Simulation summary

Compound  Symmetry  Theory  Remark  E_mix (ref. In₂GaAs₃ and Al₂GaAs₃, both Imm2) [meV atom⁻¹]
AlInGaAs3  Cc  r²SCAN  doubtful: it includes the strain energy of another functional's geometry  1.666